clean TiN(100) surface, RuO4 adsorbed on a full inhibitor layer of 2,2,6,6-tetramethyl-3,5-heptanedione (enol) (bound by Hthd → C11H19O2* + ½ H2; 1.7 per nm²), 1.78 nm² cell
functional: transition-state theory on optB88-vdW//r²SCAN+rVV10
remark: not checked against measurements; its electronic state is in doubt; with estimated vibrations
Arrhenius E_des for intact molecular desorption at 250 °C: 6.09 eV
log10 of the rate constant for non-dissociative desorption in s⁻¹ at 150 °C: -54.7
log10 of the rate constant for non-dissociative desorption in s⁻¹ at 250 °C: -40.8
log10 of the rate constant for non-dissociative desorption in s⁻¹ at 350 °C: -31.4

OH-terminated amorphous SiO2 (4.1 OH nm⁻²), reaction O-[C5H10F3Si]* + Ru(EtCp)2 → O-Ru(EtCp)* + [C5H10F3Si]EtCp (Ru(EtCp)2 = bis(ethylcyclopentadienyl)ruthenium) at a full inhibitor layer of (dimethylamino)dimethyl(3,3,3-trifluoropropyl)silane (bound by SiMe2(C2H4CF3)(NMe2) + H* → SiC5H10F3* + C2H7N; 2.1 per nm²), less one molecule per cell,, 1.45 nm² cell, gas at 10 Pa
functional: transition-state theory on ωB97M-V//r²SCAN+rVV10
remark: not checked against measurements; a higher saddle may lie on the way; an unconfirmed saddle; one patch of a glass that a learned potential made; the slab has a lower form; with estimated vibrations
log10(k/s⁻¹) from the adsorbed state at 250 °C: -28.4

amorphous Si3N4 surface with 4.3 F atoms and 4.3 NH groups per nm², methoxo(methyl)bis(methylcyclopentadienyl)hafnium adsorbed, 1.16 nm² cell
functional: ωB97M-V//r²SCAN+rVV10
remark: not checked against measurements; one patch of a glass that a learned potential made; the slab has a lower form
molecular adsorption energy (negative if bound): -1.15 eV

OH-terminated amorphous HfO2 (6.7 OH nm⁻²), trichloro(cyclopentadienyl)hafnium adsorbed on a full inhibitor layer of butanethiol (bound by BuSH + OH* → C4H9S* + H2O; 3.3 per nm²), 1.19 nm² cell
functional: transition-state theory on rev-vdW-DF2//r²SCAN+rVV10
remark: not checked against measurements; one patch of a glass that a learned potential made; with estimated vibrations
Arrhenius E_des for intact molecular desorption at 250 °C: 1.16 eV
log10 of the rate constant for non-dissociative desorption in s⁻¹ at 150 °C: 5.1
log10 of the rate constant for non-dissociative desorption in s⁻¹ at 250 °C: 7.7
log10 of the rate constant for non-dissociative desorption in s⁻¹ at 350 °C: 9.5

clean ruthenium (0001) surface, HfCl4 adsorbed on a full inhibitor layer of ethanol (bound by EtOH → C2H5O* + ½ H2; 5.7 per nm²), 1.57 nm² cell, gas at 10 Pa
functional: transition-state theory on optB88-vdW//r²SCAN+rVV10
remark: not checked against measurements; it binds more strongly between the inhibitors; with estimated vibrations
log10(θ) at adsorption-desorption equilibrium for the intact molecule, 250 °C, reactions ignored: -8.9

clean tungsten (110) surface, MoCl5 adsorbed on a full inhibitor layer of butanal (bound by butanal → C4H7O* + ½ H2; 4.0 per nm²), less one molecule per cell,, 1.48 nm² cell, gas at 10 Pa
functional: transition-state theory on rev-vdW-DF2//r²SCAN+rVV10
remark: not checked against measurements; the inhibitors move aside, over an unknown barrier; with estimated vibrations
log10(θ) at adsorption-desorption equilibrium for the intact molecule, 400 °C, reactions ignored: 0.0

clean copper (111) surface, reaction Ru(EtCp)2 → C14H17Ru* + H* (by C-H scission; Ru(EtCp)2 = bis(ethylcyclopentadienyl)ruthenium) at a full inhibitor layer of butyltrihydroxysilane (bound by Si(nBu)(OH)3 → SiC4H11O3* + ½ H2; 5.4 per nm²), 1.48 nm² cell, gas at 10 Pa
functional: transition-state theory on r²SCAN+rVV10
remark: not checked against measurements; a surface atom is drawn up, over an unknown barrier; from a constrained structure, not a true saddle; the final products' energy is unknown; the reference layer relaxed to a lower form; with estimated vibrations
log10 of the net turnover frequency in s⁻¹ at 150 °C, neglecting competing reactions: -41.2
log10 of the net turnover frequency in s⁻¹ at 250 °C, neglecting competing reactions: -33.4
log10 of the net turnover frequency in s⁻¹ at 350 °C, neglecting competing reactions: -28.1